Computed values

crystal; system; functional; remark; core-level Hf 4f7/2 binding-energy shift (relative to the substrate's own line) [eV]
hydroxylated m-HfO2(-111) with terminal and bridging OH coverages of 2.3 and 2.3 nm⁻²; "surface Hf atom (bonded to 6 O, and to O of the adsorbate; 1.6 Å below the adsorbate-free surface's top heavy atom) beside the adsorbed product of the step O-GaEt2* + H2O → O-GaEt(OH)* + C2H6 (earlier: GaEt3 binds at O-H and loses Et as C2H6), θ = 0.76 nm⁻²"; PBEsol ΔSCF on r2SCAN+rVV10 geometries; "its lab check passed, but had no case like this; the product may have lower forms; less sure for a transition metal in a compound"; 0.14